compound  case  method  remark  shortest S-Ir contact [angstrom]  Bader charge on the sulfur solute [e]  Δδ_n (normal expansion, relative to clean GB) [angstrom]
sulfur at the symmetric [1̄11] tilt boundary Σ7 (321) of fcc iridium  substituting for Ir, 3.62 solute atoms per nm²  r2SCAN  the solute changed the boundary's structure  2.32  -0.26  0.03